First-principles data

formula	case	theory	remark	Zn 2p3/2 core ionization energy (relative to the vacuum level of the surface with no adsorbate, calibrated using one experimental peak) [eV]
pristine (10-10)-oriented slab of wurtzite-phase ZnO	surface Zn atom (bonded to 3 O, and to Cl of the adsorbate; 0.1 Å above the adsorbate-free surface's top heavy atom) beside reacted SiMe3Cl (split into C3H9Si (on O) and Cl (on Zn)), areal coverage of 0.75 per square nanometer	HSE06 ΔSCF on r²SCAN+rVV10 geometries	its lab check passed, but had no case like this; its calibration, in a metal, may not carry over; other products may be lower	1027.22